crystal; case; theory; Hirshfeld charge on Sn [e]; Hirshfeld charge of the methyl ligand [e]; Hirshfeld charge on Br [e]; Hirshfeld spin on Sn; net Hirshfeld spin population (α − β) on Me; Hirshfeld spin on Br
gaseous SnMeBr⁻; doublet, anion of: bromo(methyl)tin; ωB97X-D3(BJ); -0.24; -0.32; -0.45; 0.88; 0.07; 0.06